Simulation summary

silver magnesium aluminum selenide AgMg2AlSe4 (Pmn2_1) by HSE06 hybrid DFT => calculated band gap 3.01 eV
fluorite-type PtAl2 (Fm-3m) by r2SCAN meta-GGA => relative energy of the rutile phase 398 meV per atom